With hybrid DFT (HSE06), we obtain for the (11-20) surface plane of KRhSe2 (No. 166) (9.6 Å thick) a computed band gap Eg of 0.88 eV.
Calculations on the (100) surface of SrPdZnGe2 (I-4m2) (6.4 Å film) with DFT (r2SCAN) yield a computed band gap Eg of 0.00 eV.
Calculations on the (110) surface plane of chalcopyrite ZnSnN2 (5.0 Å thick) with HSE12 yield a computed band gap Eg of 1.83 eV.
Calculations on the (11-20) surface of MgPb4S2Se3 (R3m) (8.3 Å film) with hybrid DFT (HSE06) (remark: doubtful: the cells may differ in a second way, such as a distortion that only some of them made, so their differences needn't come from the stated change) yield a computed band gap Eg of 2.19 eV.